Computed values

revTPSS run on L12 CoPt3 finished: heat of formation = -0.1 eV atom⁻¹
LAK run on α-Sr3(PO4)2 [R-3m] finished: cell parameter a = 5.414 Å, c lattice constant = 19.932 Å; vs measured: a = 5.388, c = 19.786 Å (palmierite)